DFT results

alpha-quartz germania [P3121, #152], point defect Mg_Ge, charge +2, spin 2, about C1 symmetry, nucleus: Ge with 4 O at 1.72 to 1.82 Å, 4.24 Å from the atom with the most spin by HSE06 (remark: a lower, rearranged state exists; the ground state is unsure; the isotropic part lacks core polarization) -> smallest-magnitude principal value of the ⁷³Ge hyperfine tensor 4.00 MHz, ⁷³Ge A-tensor principal component (second largest in magnitude) 4.08 MHz, principal component of A(⁷³Ge) with the largest absolute value 4.34 MHz